Fr₂Sb₃ (space group Fmmm, no. 69)
functional: DFT (PBEsol)
remark: doubtful: the gap is so narrow that the bands may be inverted
harmonic average of the effective mass of holes over crystal directions: 0.371 m_e

Sr₂HfPtO₆ (space group C2/m, no. 12)
functional: mBJ
remark: doubtful
harmonic average of the effective mass of holes over crystal directions: 3.043 m_e

Ag₂SiSe₃ (space group P2₁/c, no. 14)
functional: DFT (PBEsol)
harmonic average of the effective mass of holes over crystal directions: 0.913 m_e

Na2TlInI4 (space group Imma)
functional: SCAN
harmonic average of the effective mass of holes over crystal directions: 1.381 m_e

Ga₆AlPSb₆ (space group Imm2, no. 44)
functional: r2SCAN meta-GGA
harmonic average of the effective mass of holes over crystal directions: 0.195 m_e

SrTlO₆Br (space group P312, no. 149), same cell size and shape as SrTlO₆I
functional: MN15-L
remark: doubtful
harmonic average of the effective mass of holes over crystal directions: 7.452 m_e

C5H9NSe3S (space group P1)
functional: optB86b-vdW
remark: doubtful
harmonic average of the effective mass of holes over crystal directions: 6.421 m_e

gamma-Ge3N4 (space group Fd-3m), -2.4% biaxial strain in the (110) plane, other dimensions held
functional: mBJ
harmonic average of the effective mass of holes over crystal directions: 0.948 m_e
median optical transition energy E_med: 10.01 eV